DFT results

r2SCAN meta-GGA gives CsN3O4 [Pca21] a mean Bader charge (Cs) of 0.93 e, a mean Bader charge (N) of 0.40 e and a mean Bader charge (O) of -0.53 e. r2SCAN meta-GGA predicts that La2Pt3Si5 [Ibam] has a mean Bader charge (La) of 1.57 e, a mean Bader charge (Pt) of -1.62 e and a mean Bader charge (Si) of 0.34 e.